initially bare TiN(100), then modified (N replaced by O: 2.8 per nm²), recoil ejection of O from the surface, kick along the outward normal to the O atom, which has 5 O-Ti bonds to the surface and lies 0.14 Å below the highest atom, 0.71 nm² cell at 0 K, one trajectory after a recoil of 9.485 eV
functional: r2SCAN molecular dynamics
normal translational energy E<sub>n</sub> of O at time 5.09 fs: 8.95 eV
normal translational energy E<sub>n</sub> of O at time 10.43 fs: 7.72 eV
normal translational energy E<sub>n</sub> of O at time 15.27 fs: 6.27 eV
normal translational energy E<sub>n</sub> of O at time 21.95 fs: 4.34 eV
normal translational energy E<sub>n</sub> of O at time 30.11 fs: 2.84 eV
normal translational energy E<sub>n</sub> of O at time 38.32 fs: 2.06 eV